Simulation summary

Task: estimate the rev-vdW-DF2 result for kotulskite (PdTe) (remark: without LO-TO splitting).
Answer: highest-frequency Γ mode without LO–TO splitting 165 cm^-1